Calculated properties

Within HSE06+D3, C14H18Ag2Cl4N2 (C2/m) ((001)-plane biaxial strain: -1.5%) is found to have a maximum first-shell bond length around nitrogen of 1.346 Å and a strain perpendicular to the (001) plane of 0.869 %.
Within HSE06+D3, C14H14N4O6 (P-1) (at 0.5 GPa) is found to have a maximum first-shell bond length around nitrogen of 1.112 Å and a volume change of -2.678 %.
Within r²SCAN+D3(BJ), C7H7NO3S (P-1) (at a pressure of 2 GPa) is found to have a maximum first-shell bond length around nitrogen of 1.231 Å and a volume change of -9.785 %.
Within HSE06+D3, C10H9N3 (P-1) (at 0.5 GPa) is found to have a maximum first-shell bond length around nitrogen of 1.450 Å and a volume change of -4.119 %.
Within r²SCAN+D3(BJ), C5H11NO2 (P2_1/c) (at a pressure of 4 GPa) is found to have a maximum first-shell bond length around nitrogen of 1.017 Å and a volume change of -17.27 %.
Within HSE06+D3, C2N2 (Pbca) (at 0.5 GPa) is found to have a maximum first-shell bond length around nitrogen of 1.153 Å and a volume change of -6.163 %.
C6N4 (P2_1/c) (at a pressure of 8 GPa) was studied in HSE06+D3, where its maximum first-shell bond length around nitrogen equals 1.149 Å and its volume change equals -27.82 %.
C4H12Br4CuN2 (C2/c) (at a pressure of 9 GPa) was studied in HSE06+D3, where its maximum first-shell bond length around nitrogen equals 1.031 Å and its volume change equals -25.43 %.
Within r2SCAN meta-GGA, Ni5CrC2N2 (Cm) (at a pressure of 6 GPa) is found to have a maximum first-shell bond length around nitrogen of 2.044 Å and a volume change of -2.259 %.
YTaN2O (Pmc21) (at 10 GPa) was studied in HSE06 hybrid DFT, where its maximum first-shell bond length around nitrogen equals 2.004 Å and its volume change equals -8.221 %.
C28H14Cl2N4 (P-1) (+1.5% biaxial strain in the (001) plane) was studied in r²SCAN+D3(BJ), where its maximum first-shell bond length around nitrogen equals 1.323 Å and its strain perpendicular to the (001) plane equals -1.429 %.
Within r2SCAN meta-GGA, W3Mo2N5 (Cm) (-1% biaxial strain in the (001) plane) is found to have a maximum first-shell bond length around nitrogen of 2.253 Å and a strain perpendicular to the (001) plane of 0.977 %.
InB3NP3 (Pm) (at a pressure of 12 GPa) was studied in r2SCAN meta-GGA, where its maximum first-shell bond length around nitrogen equals 1.559 Å and its volume change equals -13.30 %.
AgC4N3 (Ima2) (at a pressure of 6 GPa) was studied in rev-vdW-DF2, where its maximum first-shell bond length around nitrogen equals 1.169 Å and its volume change equals -18.28 %.
W3Ta2C2N3 (Amm2) ((010)-plane biaxial strain: -4.5%) was studied in r2SCAN meta-GGA, where its maximum first-shell bond length around nitrogen equals 2.183 Å and its strain perpendicular to the (010) plane equals 3.018 %.
Within r²SCAN+D3(BJ), C2N2S2Se (Pnma) is found to have a maximum first-shell bond length around nitrogen of 1.163 Å.